We ran r²SCAN ΔSCF on r²SCAN+rVV10 geometries on an N atom (in C4H13N2Si; bonded to 2 C and Si; accepting an H bond from N; one of 2 alike) of the adsorbed product of the step N-H* + SiH(NMe2)3 → N-SiH(NMe2)2* + HNMe2 on fully NH-covered TiN(111), with NH on the N sites that continue the bulk lattice (coverage 1.08 × 10¹⁴ cm⁻²) (remark: its lab check passed, but had no case like this; an idealized termination; the product may have lower forms) and found that its initial-state part of the N 1s shift (relative to the substrate's own line) is 0.10 eV.

When an N atom (bonded to 2 C and Zr) of intact adsorbed ZrCp(NMe2)3 on clean (110) surface of tungsten (coverage 0.88 × 10¹⁴ cm⁻²) is calculated with r²SCAN ΔSCF on r²SCAN+rVV10 geometries (remark: not checked against measurements; partly dissociated, with a bond stretched by over 18%), the initial-state part of the N 1s shift (relative to N bonded to 2 C and Zr in gaseous ZrCp(NMe2)3, a mean over 3 such atoms, after adding the adsorbate-free surface's work function) is 1.77 eV.